Task: estimate the r2SCAN+rVV10 result for CsCl-type YSb (space group Pm-3m, cubic).
Answer: reflectance (450 nm) 43 %, reflectance (550 nm) 39 %, reflectance (633 nm) 34 % and reflectance (650 nm) 32 %

Task: estimate the r2SCAN meta-GGA result for FeNi (space group Fd-3m).
Answer: reflectance (450 nm) 61 %, reflectance (550 nm) 62 %, reflectance (633 nm) 60 % and reflectance (650 nm) 60 %

Task: estimate the r2SCAN+rVV10 result for Fr2Hg3Po2 (space group C2/m, monoclinic).
Answer: reflectance (450 nm) 31 %, reflectance (550 nm) 32 %, reflectance (633 nm) 34 % and reflectance (650 nm) 34 %

Task: estimate the r2SCAN meta-GGA result for Zr2TaMo (space group P4mm, tetragonal).
Answer: reflectance (450 nm) 54 %, reflectance (550 nm) 56 %, reflectance (633 nm) 56 % and reflectance (650 nm) 55 %

Task: estimate the r2SCAN meta-GGA result for Pt7InB2 (space group C222, orthorhombic).
Answer: reflectance (450 nm) 51 %, reflectance (550 nm) 56 %, reflectance (633 nm) 56 % and reflectance (650 nm) 57 %

Q: What does r2SCAN meta-GGA give for FeNi2PtN (space group P4/mmm, tetragonal)?
A: The reflectance (450 nm) is 50 %, the reflectance (550 nm) is 54 %, the reflectance (633 nm) is 54 % and the reflectance (650 nm) is 55 %.

Task: estimate the r2SCAN+rVV10 result for TiIrSe4 (space group C2/m, monoclinic).
Answer: reflectance (450 nm) 38 %, reflectance (550 nm) 36 %, reflectance (633 nm) 42 % and reflectance (650 nm) 43 %

Task: estimate the r2SCAN meta-GGA result for Ni5ZnGa4 (space group P4/mmm, tetragonal).
Answer: reflectance (450 nm) 41 %, reflectance (550 nm) 42 %, reflectance (633 nm) 45 % and reflectance (650 nm) 47 %

Q: What does r2SCAN+rVV10 give for La4GeSbSe2 (space group P2/m, monoclinic)?
A: The reflectance (450 nm) is 33 %, the reflectance (550 nm) is 30 %, the reflectance (633 nm) is 29 % and the reflectance (650 nm) is 30 %.

Q: What does r2SCAN meta-GGA give for Zr2TiNb (space group Fm-3m, cubic)?
A: The reflectance (450 nm) is 44 %, the reflectance (550 nm) is 43 %, the reflectance (633 nm) is 50 % and the reflectance (650 nm) is 52 %.

Task: estimate the r2SCAN meta-GGA result for Mg6GaAl (space group Amm2, orthorhombic).
Answer: reflectance (450 nm) 88 %, reflectance (550 nm) 87 %, reflectance (633 nm) 87 % and reflectance (650 nm) 87 %

Q: What does r2SCAN meta-GGA give for La4COS2 (space group P2/m, monoclinic)?
A: The reflectance (450 nm) is 18 %, the reflectance (550 nm) is 17 %, the reflectance (633 nm) is 25 % and the reflectance (650 nm) is 25 %.

Q: What does r2SCAN meta-GGA give for MnPd2Ag (space group P4/mmm, tetragonal)?
A: The reflectance (450 nm) is 62 %, the reflectance (550 nm) is 62 %, the reflectance (633 nm) is 62 % and the reflectance (650 nm) is 62 %.

Task: estimate the r2SCAN meta-GGA result for CeCoSi (space group P4/nmm, tetragonal).
Answer: reflectance (450 nm) 43 %, reflectance (550 nm) 50 %, reflectance (633 nm) 54 % and reflectance (650 nm) 54 %

Task: estimate the r2SCAN meta-GGA result for YRhAl4 (space group Cmcm, orthorhombic).
Answer: reflectance (450 nm) 56 %, reflectance (550 nm) 56 %, reflectance (633 nm) 60 % and reflectance (650 nm) 60 %

Q: What does r2SCAN meta-GGA give for Sr2Ru5Ga9 (space group I4/mmm, tetragonal)?
A: The reflectance (450 nm) is 43 %, the reflectance (550 nm) is 53 %, the reflectance (633 nm) is 50 % and the reflectance (650 nm) is 50 %.

Q: What does r2SCAN meta-GGA give for Zr2Co5B4 (space group Fmmm, orthorhombic)?
A: The reflectance (450 nm) is 49 %, the reflectance (550 nm) is 51 %, the reflectance (633 nm) is 56 % and the reflectance (650 nm) is 57 %.

Task: estimate the r2SCAN meta-GGA result for BaRu2B2 (space group I4/mmm).
Answer: reflectance (450 nm) 36 %, reflectance (550 nm) 38 %, reflectance (633 nm) 38 % and reflectance (650 nm) 38 %

Q: What does r2SCAN meta-GGA give for MnCuAl (space group P4/nmm, tetragonal)?
A: The reflectance (450 nm) is 49 %, the reflectance (550 nm) is 56 %, the reflectance (633 nm) is 58 % and the reflectance (650 nm) is 56 %.

Q: What does r2SCAN meta-GGA give for Mg3Pd2Al9 (space group Immm, orthorhombic)?
A: The reflectance (450 nm) is 74 %, the reflectance (550 nm) is 69 %, the reflectance (633 nm) is 69 % and the reflectance (650 nm) is 69 %.

Task: estimate the r2SCAN meta-GGA result for Zn2Ga5Al5 (space group C2/m, monoclinic).
Answer: reflectance (450 nm) 88 %, reflectance (550 nm) 86 %, reflectance (633 nm) 85 % and reflectance (650 nm) 85 %

Q: What does r2SCAN meta-GGA give for Mg8CuIn2 (space group Immm, orthorhombic)?
A: The reflectance (450 nm) is 81 %, the reflectance (550 nm) is 79 %, the reflectance (633 nm) is 78 % and the reflectance (650 nm) is 77 %.

Task: estimate the r2SCAN meta-GGA result for ZrCu2P2 (space group P-3m1).
Answer: reflectance (450 nm) 48 %, reflectance (550 nm) 45 %, reflectance (633 nm) 43 % and reflectance (650 nm) 43 %

Task: estimate the r2SCAN meta-GGA result for Sc2NiGa8 (space group P4/mmm, tetragonal).
Answer: reflectance (450 nm) 64 %, reflectance (550 nm) 64 %, reflectance (633 nm) 61 % and reflectance (650 nm) 61 %

Task: estimate the r2SCAN meta-GGA result for Y4Pd3Ag (space group Pmm2, orthorhombic).
Answer: reflectance (450 nm) 44 %, reflectance (550 nm) 53 %, reflectance (633 nm) 54 % and reflectance (650 nm) 54 %

Task: estimate the r2SCAN meta-GGA result for Ni5P4 (space group P63mc).
Answer: reflectance (450 nm) 45 %, reflectance (550 nm) 51 %, reflectance (633 nm) 54 % and reflectance (650 nm) 54 %

Q: What does r2SCAN meta-GGA give for Pd4CuSn (space group C2/m, monoclinic)?
A: The reflectance (450 nm) is 52 %, the reflectance (550 nm) is 58 %, the reflectance (633 nm) is 62 % and the reflectance (650 nm) is 63 %.

Q: What does r2SCAN+rVV10 give for NbNi2S3 (space group P21/m, monoclinic)?
A: The reflectance (450 nm) is 39 %, the reflectance (550 nm) is 39 %, the reflectance (633 nm) is 38 % and the reflectance (650 nm) is 38 %.

Task: estimate the r2SCAN meta-GGA result for TiRhGe (space group Pnma, orthorhombic).
Answer: reflectance (450 nm) 54 %, reflectance (550 nm) 55 %, reflectance (633 nm) 56 % and reflectance (650 nm) 56 %

Q: What does r2SCAN+rVV10 give for CuTa2Se5 (space group Cmcm)?
A: The reflectance (450 nm) is 37 %, the reflectance (550 nm) is 35 %, the reflectance (633 nm) is 41 % and the reflectance (650 nm) is 40 %.

Q: What does r2SCAN meta-GGA give for BaMnAgP (space group P4/nmm)?
A: The reflectance (450 nm) is 35 %, the reflectance (550 nm) is 32 %, the reflectance (633 nm) is 34 % and the reflectance (650 nm) is 34 %.

Task: estimate the r2SCAN meta-GGA result for DyCuPb (space group P63mc, hexagonal).
Answer: reflectance (450 nm) 50 %, reflectance (550 nm) 56 %, reflectance (633 nm) 59 % and reflectance (650 nm) 59 %